First-principles data

cuspidine-type Gd4Ga2O9 was studied in DFT-HSE06, where its calculated min. direct gap equals 5.23 eV.
hexagonal RbYTe2 (space group P63/mmc, No. 194) was studied in DFT-r2SCAN, where its λ (r2SCAN, 0.05 holes/atom) equals 0.162, its logarithmic average phonon frequency ω_log at 0.05 holes per atom in r2SCAN equals 8.2 meV, its r2SCAN superconducting transition temperature from anisotropic theory with 0.05 holes per atom equals 0.0 K and its superconducting Tc at 0.05 holes/atom (r2SCAN) equals 0.0 K.
Within DFT-r2SCAN, Sc5Se6 (space group C2/m) is found to have a r2SCAN square-wire resistivity ρ (w = 8 nm, T = 300 K, any SOC correction included) of 51.2 uOhm cm, an electron transport relaxation time τtr at 300 K (Drude model, r2SCAN, incl. any SOC correction) of 8.8 fs, an electrical resistivity due to phonon scattering at 77 K in the Ziman approximation, using r2SCAN with any correction for spin-orbit interaction of 5.12 uOhm cm, a Drude plasma energy at the r2SCAN level, with any correction for the spin-orbit interaction of 3.90 eV, a d ln ρe-ph/dT at T = 300 K (r2SCAN, SOC-corrected where applicable) of 0.367 % per K and a resistivity anisotropy ρ_max/ρ_min (r2SCAN, with any spin-orbit correction) of 1.44.
Within DFT-r2SCAN, Na2ZnPtO4 (space group P2/c) is found to have a calculated VBM–CBM gap of 2.33 eV.
AgCd2AlS4 (space group I-42m) was studied in DFT-r2SCAN, where its density ρ equals 4.35 g/cm³, its energy relative to competing phases equals 0 meV per atom and its atomization energy per atom equals 3.41 eV per atom.
Within r2SCAN+U, orthorhombic LaMoO3 (space group Pnma, No. 62) (temperature: 300) (remark: without scattering by spins) is found to have a maximum directional κL at 300 K from the r2SCAN+U phonon Boltzmann transport equation of 5.41 W/mK, an average lattice thermal conductivity of the isotopically pure crystal at 300 K (BTE, r2SCAN+U) of 5.30 W/mK, a BTE-calculated LTC along the a axis at 300 K using r2SCAN+U of 5.30 W/mK, a b-axis lattice thermal conductivity κl at T = 300 K from Boltzmann transport theory at the r²SCAN+U level of 5.02 W/mK and a c-axis lattice thermal conductivity at 300 K from the Boltzmann transport equation with r2SCAN+U of 5.41 W/mK.
rhombohedral Zr2NiAl3(11-23) surface (space group R-3m, No. 166) (no spin) was studied in DFT-PBEsol, where its E_vac − EF equals 4.04 eV.
Within DFT-PBEsol, Sc3HfN4 (space group Cmmm) is found to have a square-wire resistivity ρ (w = 8 nm, T = 300 K) of 23.3 uOhm cm.
Within r2SCAN+U with independent particles and HSE06's gap, at long wavelengths, triclinic CuV2O6 (space group P-1, No. 2) (gap: HSE06, wavelength: 589, thickness: 500) is found to have a long-wavelength refractive index (IPA) of 2.20 and an independent-particle birefringence Δn in the long-wavelength limit of 0.225.
tetragonal Y2SbTe(001) surface (space group P4/mmm, No. 123) was studied in DFT-r2SCAN, where its γ_surf equals 0.52 J/m².
Within DD-r2SCANH with spin-orbit coupling, Mg3ZnO4 (space group I4/mmm) is found to have a difference between the lowest direct and fundamental band gaps (E_dir − Eg) in DD-r2SCANH of 1.08 eV.
orthorhombic RuNbO4 (space group Cmmm, No. 65) was studied in DFT-r2SCAN, where its bulk elastic modulus equals 246 GPa.